With ωB97M-V/SMD//B3LYP-D4, we obtain for the cleavage of the Si–O bond in the Sn silicate model cluster Si(OH)3-OSn(OH)3 by aqueous H3PO4 (1 M etchant, 3 more waters treated explicitly, associative channel) (remark: this method missed its lab check; includes the metal's uptake of water; the metal may hold too few waters; forms with a further bridge, which can be much lower, were left out) a ΔE_elec of the adduct intermediate Int3 vs. separated reactants of -91.2 kJ mol⁻¹, a ΔE_elec(separated reactants → TS4, H transfer) of -85.5 kJ mol⁻¹, an electronic energy of the adduct formed as the fourth intermediate, taking the reactants at infinite separation as zero of -92.9 kJ mol⁻¹, a relative electronic energy of the Si–O bond-breaking transition state TS5 (separated reactants as zero) of -83.7 kJ mol⁻¹ and a relative electronic energy of the product complex (separated reactants set to zero) of -115.9 kJ mol⁻¹.

Calculations on randomly placed Ti vacancies in TiC (Fm-3m) (5.8 per 100 lattice sites, or 12% of the Ti sites, atoms at rest, averaged over directions) with PBEsol + Kubo-Greenwood (remark: not checked against measurements; many defects may have changed form on relaxing; some light atoms bonded to each other) yield a ρ_res of 147 micro-ohm cm and a specific residual resistivity of the defects ρ0/c of 25 μΩ cm per % of sites.

Calculations on an O atom (bonded to 2 Ga and 2 Zn; 1.78 Å from the defect) at an O vacancy holding one H (charge -1; as H on metal; the missing O was bonded to 2 Ga and 2 Zn; nearest metals Ga at 1.3 Å, Zn at 1.8 Å, Zn at 2.0 Å, Zn at 3.1 Å and Ga at 3.6 Å) in amorphous InGaZnO_x (In/Ga/Zn molar ratio 1/3/6) with DFT (r2SCAN) (remark: such values missed their lab check; a learned potential made the glass; metals trap two of the electrons, and in HSE06 such forms are almost never as stable as charge +1; includes a lasting rearrangement of the glass) yield a C_Q (e²qQ/h) of ¹⁷O of 2.67 MHz and a η (EFG) of 0.56.

Calculations on the ligand transfer O* + SO2Cl2 → O-SO2Cl* + Cl*, which hands Cl to a top Mo atom (originally bonded to 6 O) on MoO3(010) (α phase, bare surface) (1.29 nm² surface cell) with rev-vdW-DF2//r²SCAN+rVV10 (remark: not checked against measurements; a lower path may exist; the slab may be too thin) yield a barrier height measured from the adsorbed state of 2.30 eV, an energy of the transition state relative to the isolated reactants of 2.03 eV, a reverse barrier of 1.46 eV and a highest overall barrier between any state and a later state on the energy profile of 2.30 eV.

Calculations on the decomposition of surface-bound AlH(CH3) to surface-bound AlH and CH3 on aluminum-terminated RuAl(100) with RPBE//rev-vdW-DF2 (remark: this method puts whole depositions too far uphill) yield a reaction energy relative to isolated adsorbed species, without coadsorbate interactions of 0.11 eV.

With DFT (r2SCAN), we obtain for an O atom (bonded to 3 In and 1 Zn; to 2 In and 2 Zn without the defect; 2.86 Å from the defect) at an O vacancy holding one H (charge +1; as H on metal; the missing O was bonded to 4 In and 1 Zn; nearest metals Zn at 1.9 Å, In at 2.4 Å, In at 2.6 Å, In at 2.8 Å and In at 2.8 Å) in indium zinc oxide (amorphous, 5 In per 1 Zn) (remark: such values missed their lab check; a learned potential made the glass) a C_Q (e²qQ/h) of ¹⁷O of -2.34 MHz and a η (EFG) of 0.37.

With optB88-vdW//r²SCAN+rVV10, we obtain for the reaction RuO4 → RuO3* + O* at a full inhibitor layer of 1,3-dimethylimidazol-2-ylidene (bound by IMe → C5H7N2* + ½ H2; 3.8 per nm²), less one molecule per cell, on clean (0001) surface of ruthenium (1.57 nm² supercell) (remark: not checked against measurements; from a constrained structure, not a true saddle; its electronic state is in doubt) an apparent barrier (transition state vs. separated reactants) of -4.54 eV and a ΔE‡ shift of the TS level by the inhibitor (inhibited − uninhibited, best site on each) of 0.02 eV.

Calculations on an unsupported 6-cation-layer slab model of the rutile (P42/mnm) TiO2 (100) surface (2×2 supercell, 1 H2O adsorbed on each surface per 54 Å² cell) with one-shot HSE06 on r²SCAN+rVV10 orbitals and geometries (remark: not checked against measurements; sensitive to the arrangement of H; the k-mesh can miss a band edge) yield a two-surface average ionization energy (IE) of 8.29 eV.

Calculations on layered hexagonal (held flat) ZnO with Mg on 66.7% of the cation sites (clamped to the wurtzite phase's (0001) plane at -1% biaxial strain, one quasi-random Mg32Zn16O48 cell) with HSE06 on r²SCAN+rVV10 geometries (remark: not checked against measurements) yield a relative energy (wurtzite film = 0) of 232.7 meV per formula unit.

With B2GP-PLYP-D3(BJ)//ωB97X-D3(BJ), we obtain for the gas-phase dissociative electron attachment e⁻ + GaH2Me → GaHMe + H⁻ (remark: not checked against measurements) a 0 K thermochemical threshold energy of 2.85 eV.

Calculations on the aqueous conversion of [In(C10H12N2O8)(H2O)2]⁻ (dodecahedral, singlet, ligand bound by 2 amine N and 4 carboxyl O) to [In(C10H12N2O8)(H2O)]⁻ (pentagonal bipyramidal, singlet, ligand bound by 2 amine N and 4 carboxyl O) (balanced by liquid water; ligand, in any protonation state: ethylenediaminetetraacetate) with PBE0-D3(BJ)/SMD//B3LYP-D4 with no outer waters (remark: not checked against measurements) yield a ΔG⦵ at 25 °C of -24.2 kJ mol⁻¹.

Calculations on the reaction SiCl2OCH(CH2N(CH3)2)(CH3)* → dmap* + SiCl2* on Ni/Si-terminated NiSi(010) (axes b < a < c) (dmap: 1-dimethylamino-2-propoxide) with harmonic transition-state theory on rev-vdW-DF2 (remark: this method missed its lab check on barriers; the surface itself rearranges) yield a decadic logarithm of the forward rate coefficient in s⁻¹ at 200 °C of 7.2, a decadic logarithm of the forward rate coefficient in s⁻¹ at 300 °C of 8.3 and a decadic logarithm of the forward rate coefficient in s⁻¹ at 400 °C of 9.1.